First-principles data

[transition-state theory on r2SCAN+rVV10] amorphous-phase MgSiO3, one Ne atom, at one cell's bottleneck, in a ring of 1 Mg, 4 Si and 5 O atoms, centred 1.77 Å from the nearest atom of the undisturbed glass, closest contact Ne to O 2.28 Å (remark: not checked against measurements; a learned potential made the glass; uncertain by an order of magnitude or more; a real film may be far more permeable): log10 P at 25 °C for that cell (dilute-gas permeability P in mol/(m·s·Pa)) = -43.7, log10 P at 200 °C for that cell (dilute-gas permeability P in mol/(m·s·Pa)) = -32.8, log10 P at 400 °C for that cell (dilute-gas permeability P in mol/(m·s·Pa)) = -27.3, log10 P at 900 °C for that cell (dilute-gas permeability P in mol/(m·s·Pa)) = -21.6
[transition-state theory on r2SCAN+rVV10] amorphous SiO2 with one OH group to six Si (modelled as Si36O75H6), one Cl2 molecule (remark: not checked against measurements; the glass is a bond-switching model; uncertain by an order of magnitude or more; a real film may be far more permeable; in some cells a lower path may be missing, or counted from a lower form of the glass): base-10 logarithm of the dilute-gas permeability P in mol/(m s Pa) at 200 °C, median across 5 cells = -28.7, base-10 logarithm of the dilute-gas permeability P in mol/(m s Pa) at 400 °C, median across 5 cells = -24.7
[transition-state theory on r2SCAN+rVV10] amorphous-phase TiSi2O6, one CH4 molecule, at one cell's bottleneck, in a ring of 3 Ti, 4 Si and 7 O atoms, centred 2.17 Å from the nearest atom of the undisturbed glass, closest contact H to O 2.09 Å (remark: not checked against measurements; a learned potential made the glass; uncertain by an order of magnitude or more; a real film may be far more permeable): log10 P at 25 °C for that cell (dilute-gas permeability P in mol/(m·s·Pa)) = -48.9, log10 P at 200 °C for that cell (dilute-gas permeability P in mol/(m·s·Pa)) = -36.4, log10 P at 400 °C for that cell (dilute-gas permeability P in mol/(m·s·Pa)) = -30.1, log10 P at 900 °C for that cell (dilute-gas permeability P in mol/(m·s·Pa)) = -23.5
[transition-state theory on PBE0-D3(BJ) on r2SCAN+rVV10 geometries] Si30B8O72 glass (a borosilicate with cation ratio B:Si = 4:15), one NH3 molecule (remark: not checked against measurements; the glass is a bond-switching model; may hold only below about 10^-2 Pa; uncertain by an order of magnitude or more; a real film may be far more permeable; in some cells a lower path may be missing): base-10 logarithm of the dilute-gas permeability P in mol/(m s Pa) at 25 °C, median across 5 cells = -28.1
[transition-state theory on PBE0-D3(BJ) on r2SCAN+rVV10 geometries] amorphous-phase Sc2O3, one Ar atom (remark: not checked against measurements; a learned potential made the glass; uncertain by an order of magnitude or more; a real film may be far more permeable; in some cells a lower path may be missing, or what the saddle joins is unconfirmed, or the top is approximate, as no saddle converged, or the gas only turns or shifts at the saddle): base-10 logarithm of the dilute-gas permeability P in mol/(m s Pa) at 25 °C, median across 5 cells = -96.8, base-10 logarithm of the dilute-gas permeability P in mol/(m s Pa) at 200 °C, median across 5 cells = -66.4, base-10 logarithm of the dilute-gas permeability P in mol/(m s Pa) at 400 °C, median across 5 cells = -50.9
[transition-state theory on rev-vdW-DF2 on r2SCAN+rVV10 geometries] amorphous-phase GeSe2, one H2O molecule (remark: not checked against measurements; a learned potential made the glass; uncertain by an order of magnitude or more; a real film may be far more permeable; in some cells a lower path may be missing, or the top is approximate, as no saddle converged, or one of the path's saddles is unconfirmed, so the barrier may be too low): base-10 logarithm of the dilute-gas permeability P in mol/(m s Pa) at 200 °C, median across 5 cells = -15.9, base-10 logarithm of the dilute-gas permeability P in mol/(m s Pa) at 400 °C, median across 5 cells = -15.4
[transition-state theory on rev-vdW-DF2 on r2SCAN+rVV10 geometries] amorphous SiBCN network in which 8% of the atoms are hydrogen (simulation cell Si28B24N54C8H10), one Xe atom (remark: not checked against measurements; the glass is a bond-switching model; uncertain by an order of magnitude or more; a real film may be far more permeable; in some cells what the saddle joins is unconfirmed, or a structure isn't fully relaxed, or the barrier is only a lower bound for its path, or one of the path's saddles is unconfirmed, so the barrier may be too low): base-10 logarithm of the dilute-gas permeability P in mol/(m s Pa) at 25 °C, median across 5 cells = -71.3, base-10 logarithm of the dilute-gas permeability P in mol/(m s Pa) at 200 °C, median across 5 cells = -50.3, base-10 logarithm of the dilute-gas permeability P in mol/(m s Pa) at 400 °C, median across 5 cells = -39.7
[transition-state theory on r2SCAN+rVV10] hybrid organosilica glass (SiCOH) with CH2 substituted for one in four bridging oxygens (simulation cell Si32C16O48H32), one NH3 molecule, at one cell's bottleneck, in a ring of 10 Si, 3 C and 7 O atoms, centred 2.07 Å from the nearest atom of the undisturbed glass, closest contact H to O 1.94 Å (remark: not checked against measurements; the glass is a bond-switching model; may hold only below about 10^4 Pa; uncertain by an order of magnitude or more; a real film may be far more permeable): log10 P at 25 °C for that cell (dilute-gas permeability P in mol/(m·s·Pa)) = -20.9
[transition-state theory on r2SCAN+rVV10] methylated silica glass (SiCOH) with equal numbers of methyl groups and Si atoms (simulation cell Si22C22O33H66), one NO molecule, at one cell's bottleneck, centred 2.22 Å from the nearest atom of the undisturbed glass, closest contact O to H 2.39 Å (remark: not checked against measurements; the glass is a bond-switching model; the search can miss sites where the gas takes an electron or reacts; the gas only turns or shifts at the saddle; the barrier is only a lower bound for its path; a lower path may be missing; uncertain by an order of magnitude or more; a real film may be far more permeable): log10 P at 25 °C for that cell (dilute-gas permeability P in mol/(m·s·Pa)) = -16.9, log10 P at 200 °C for that cell (dilute-gas permeability P in mol/(m·s·Pa)) = -16.1, log10 P at 400 °C for that cell (dilute-gas permeability P in mol/(m·s·Pa)) = -15.6
[transition-state theory on r2SCAN+rVV10] amorphous-phase Y2Si2O7, one Ne atom, at one cell's bottleneck, in a ring of 2 Y, 2 Si and 4 O atoms, centred 1.51 Å from the nearest atom of the undisturbed glass, closest contact Ne to O 2.22 Å (remark: not checked against measurements; a learned potential made the glass; bonds of the glass change; uncertain by an order of magnitude or more; a real film may be far more permeable): log10 P at 25 °C for that cell (dilute-gas permeability P in mol/(m·s·Pa)) = -46.9, log10 P at 200 °C for that cell (dilute-gas permeability P in mol/(m·s·Pa)) = -34.7, log10 P at 400 °C for that cell (dilute-gas permeability P in mol/(m·s·Pa)) = -28.5, log10 P at 900 °C for that cell (dilute-gas permeability P in mol/(m·s·Pa)) = -22.2
[transition-state theory on r2SCAN+rVV10] amorphous-phase Ga2O3, one Ar atom, at one cell's bottleneck, in a ring of 5 Ga and 5 O atoms, centred 1.69 Å from the nearest atom of the undisturbed glass, closest contact Ar to O 2.38 Å (remark: not checked against measurements; a learned potential made the glass; bonds of the glass change; uncertain by an order of magnitude or more; a real film may be far more permeable): log10 P at 25 °C for that cell (dilute-gas permeability P in mol/(m·s·Pa)) = -82.3, log10 P at 200 °C for that cell (dilute-gas permeability P in mol/(m·s·Pa)) = -57.2, log10 P at 400 °C for that cell (dilute-gas permeability P in mol/(m·s·Pa)) = -44.5
[transition-state theory on rev-vdW-DF2 on r2SCAN+rVV10 geometries] amorphous-phase ZrSiO4, one N2 molecule (remark: not checked against measurements; a learned potential made the glass; uncertain by an order of magnitude or more; a real film may be far more permeable; in some cells what the saddle joins is unconfirmed, or the barrier is only a lower bound for its path): base-10 logarithm of the dilute-gas permeability P in mol/(m s Pa) at 25 °C, median across 5 cells = -56.0, base-10 logarithm of the dilute-gas permeability P in mol/(m s Pa) at 200 °C, median across 5 cells = -41.2, base-10 logarithm of the dilute-gas permeability P in mol/(m s Pa) at 400 °C, median across 5 cells = -33.6, base-10 logarithm of the dilute-gas permeability P in mol/(m s Pa) at 900 °C, median across 5 cells = -25.8